Calculated properties

At the HISS level, the H interstitial near the amorphous Al2O3/monolayer MoS2 interface (amorphous Al2O3 layer, 2.4 Å away from interface 1, bonded to 1 oxygen when the charge is +1 and to 1 hydrogen when it is -1) (remark: one site in one model; shallow levels aren't counted; its depth differs with its charge) shows a stable charge across the gap of monolayer MoS2 of 1 e.